DFT results

ωB97X-D3(BJ) predicts that gaseous Ti(OMe)4(SMe2)⁺ (doublet, cation of: (dimethyl sulfide)tetramethoxotitanium) has a maximum bond angle θ(O-Ti-S) of 141 deg.